Calculated properties

| Formula | Symmetry | Case | Theory | Remark | Result |
|---|---|---|---|---|---|
| the gas-phase reaction Cu(hfac)2(thf) → Cu(hfac)2 + THF | - | hfac: hexafluoroacetylacetonato, thf: tetrahydrofuran | a collision-limit estimate on r2SCAN-D4//PBE0-D3(BJ) | not checked against measurements | log10 of an upper bound on the high-pressure rate constant in s⁻¹ at 200 °C 12.2 |
| pair of Pt(111) electrodes separated by amorphous SiO2 | - | O atom (bonded to 2 Si at 1.62 to 1.64 Å with an angle of 132°; 3.7 Å into the amorphous SiO2 from the electrode's outer plane) in a stack | r²SCAN | one small model of the interface; the stack has a lower, rebuilt form | ground-state QTAIM charge of O -1.68 e; electron gain on the core-hole atom in bands within about 1 eV of the Fermi level 0.00 |
| an isolated pair of neutral Tc and Sb atoms | - | lowest electronic state found, relative to the separate atoms | scalar-relativistic CCSD(T) | not checked against measurements | E_int at R = 2.2 Å -1.056 eV; E_int at R = 2.4 Å -1.583 eV |
| zinc atom replacing tin in a free-standing 1T-SnS2 monolayer | - | - | r2SCAN+rVV10 with spin–orbit coupling | such values missed their lab check | (0/2-) defect level above the top of the valence band 1.55 eV; (0/2-) defect level below the bottom of the conduction band 0.41 eV; position of the 0/-2 defect transition level relative to E_vac -5.56 eV |
| the reaction SiF* → F* + Si* on Ru(0001) | - | - | rev-vdW-DF2 | this method missed its lab check | activation energy (Ea) relative to the adsorbed reactant state 1.72 eV |
| V_O in a-In-Ga-O (In:Ga = 2:1) | - | mean over 3 sites with 2 In + 2 Ga around the O site, Fermi level at the conduction band minimum, against ½O2 | HSE06 | a learned potential made the glass; not checked against measurements; some of its traps are shallow in r2SCAN, and may ionise in a larger cell | ΔEf (charge 0) 3.96 eV |
| bare W(110) substrate | - | ordered monolayer of the phosphonic acid C4H11O3P (R-PO(OH)2 → RPO3H* + ½ H2, R = butyl), 3.54 molecules per nm², 1 per cell | rev-vdW-DF2 | this kind of calculation missed its lab check; such tilts were far too large | cant angle of the chains from the surface normal 62 ° |
| alpha-Al2O3 | R-3c | vacancy-germanium pair (VO–GeAl), charge -2, spin 1/2, about C1 symmetry, nucleus: O with 4 Al at 1.84 to 2.19 Å, 3.3 Å from the atom with the most spin | r2SCAN on HSE06 geometries | - | ¹⁷O quadrupole coupling constant 2.17 MHz; Voronoi spin population of the atom 0.042 electrons |
| the reaction Ir(EtCp)(cod)* → Ir(EtCp)* + cod* on Al/Ir-terminated IrAl(110) | - | cod: 1,5-cyclooctadiene | harmonic transition-state theory on rev-vdW-DF2 | this method missed its lab check on barriers; the path may rise further; only an estimate, as no saddle converged | 200 °C forward rate constant, log10(k/s⁻¹) 0.3; 300 °C forward rate constant, log10(k/s⁻¹) 2.3; 400 °C forward rate constant, log10(k/s⁻¹) 3.7; 300 °C reverse rate constant per site at unit coverages, log10(k/s⁻¹) -13.1; common logarithm of the reaction probability per molecule striking the surface from the gas at 300 °C -7.3 |
| gaseous LuCl3 | - | name: lutetium trichloride | ωB97M-V//ωB97X-D3(BJ) | - | Lu-centred 6s character of the orbital holding the additional electron in the structurally relaxed anion 48 %; Lu-centred 5d character of the orbital holding the additional electron in the structurally relaxed anion 21 %; Cl-centred 3p character of the orbital holding the additional electron in the structurally relaxed anion 4 %; fraction of the relaxed anion's excess-electron orbital outside the occupied free-atom shells 25 %; r_rms (added-electron orbital, anion at its optimized geometry) 2.1 Å |
| gaseous MoCl2(PMe3)2⁺ | - | quartet, cation of: dichlorobis(trimethylphosphine)molybdenum | ωB97X-D3(BJ) | a ground state's spin is unsure | distance from central Mo to ligand Cl 2.311 Å; distance from central Mo to ligand P 2.403 Å; θ_Cl-Mo-Cl 159 °; smallest angle between Mo–Cl and Mo–P bonds at the same Mo atom 94 °; maximum Cl-Mo-P angle 99 °; θ_P-Mo-P 98 ° |
| wurtzite ZnO with 25% Na and 25% Ga on the cation sublattice | - | stress-free, one quasi-random Zn24Na12Ga12O48 cell, single domain | r²SCAN | not checked against measurements; the gap is narrow, which makes responses unsure | elastic stiffness C11 152 GPa; elastic stiffness C12 87 GPa; elastic stiffness C13 81 GPa; elastic stiffness C33 152 GPa; elastic stiffness C44 34 GPa |
| the aqueous cleavage of the Si-O bond of Si(OSiH3)(OH)2-OSiH3 (a cluster model of SiO2) by water (helped by ethylenediamine) | - | 3 further explicit waters, etchant at 1 mol/L, associative path | ωB97M-V/SMD//B3LYP-D4 | this method missed its lab check | electronic energy ΔE of the prereaction complex referenced to the free reactants -70.9 kJ mol⁻¹; electronic energy of the first saddle point (Si–O bond making with 2 H transfers) relative to the separated-reactant asymptote -27.5 kJ mol⁻¹; E_elec rel. to isolated reactants (INT, adduct) -65.0 kJ mol⁻¹; electronic energy of TS2 (Si-O bond cleavage) relative to the separated reactants -32.4 kJ mol⁻¹; electronic energy change from the isolated reactants to the product complex -64.5 kJ mol⁻¹ |
| polar o-ZrO2 with 3.12% of the cations replaced by Zn and 1.56% of the O sites left vacant as compensation | - | stress-free, one quasi-random Zr31ZnO63 cell, single domain, axis 1 the long one and 3 along the polarization as counted from fluorite | r²SCAN | not checked against measurements | elastic stiffness C11 331 GPa; elastic stiffness C22 370 GPa; elastic stiffness C33 374 GPa; elastic stiffness C23 124 GPa; elastic stiffness C13 99 GPa; elastic stiffness C12 126 GPa |
| a free-standing (111) film of 5 cation layers cut from polar orthorhombic (Pca21) HfO2 | - | polar axis c, at -3% biaxial strain, with 1 × (OH⁻ added on the positive face and H⁺ added on the negative face) per 42 Å² cell | r2SCAN+rVV10 | not checked against measurements | mean QTAIM charge of the cations in cation plane 1 from the surface at the positive end of the polarization 2.63 e; mean QTAIM charge of the cations in cation plane 2 from the surface at the positive end of the polarization 2.65 e; mean QTAIM charge of the cations in cation plane 3 from the surface at the positive end of the polarization 2.65 e; mean QTAIM charge of the cations in cation plane 4 from the surface at the positive end of the polarization 2.65 e; mean QTAIM charge of the cations in cation plane 5 from the surface at the positive end of the polarization 2.63 e |
| polar o-ZrO2 with 6.25% of the cations replaced by Sc and 1.56% of the O sites left vacant as compensation | - | clamped to the polar phase's (111) plane at +1% biaxial strain, in its own lowest orientation, one quasi-random Zr30Sc2O63 cell | r2SCAN+rVV10 | not checked against measurements | shortest cell edge in the pseudocubic setting 5.075 Å; intermediate pseudocubic lattice constant 5.116 Å; longest cell edge in the pseudocubic setting 5.281 Å |